First-principles data

Compound; Symmetry; System; Theory; Remark; Result; expt.
Sr₃W₂O₉; C2/c; Mg interstitial; r2SCAN meta-GGA; may include the filling of a band; intercalation voltage for one added Mg atom -0.05 V; -
SnI₄; P2₁/c; -; r2SCAN+rVV10; -; "volumetric mass density 4.62 g/cm^3; energy above the convex hull of competing phases -86 meV/atom; crystal binding energy relative to isolated atoms 2.26 eV/atom"; "SnI4 (Pa-3): cohesive energy = 1.91 eV per atom (heats of formation); SnI4 (cubic, Pa-3): density = 4.473 g/cm³ (273 K)"
NdHf₂F₁₁; Ibam; -; r2SCAN meta-GGA; -; "shear elastic modulus 51 GPa; E 128 GPa"; -
Hg3BeTe4; P-43m; interstitial Ag; r2SCAN+rVV10; may include the filling of a band; binding energy for single-Ag insertion -1.49 eV; -